First-principles data

crystal	symmetry	case	theory	remark	result
Li2TaO3(010) slab	C2/m	film 13.2 angstroms in thickness	HSE06	-	calculated band gap Eg 1.6 eV
Zr3TiS4Se4	-	sheet	rev-vdW-DF2	doubtful: it includes the strain energy of another functional's geometry	mixing enthalpy ΔH_mix with respect to TiSSe and ZrSSe in the same 2D structure 16.27 meV/atom
ZnWO4	P21/c	(010) surface, 9.3 Å film	WC	-	ionization energy 7.4 eV
CdHgZn3Se5(100) slab	Imm2	film 8.2 angstroms in thickness	LDA	-	E_vac − E_CBM 4.5 eV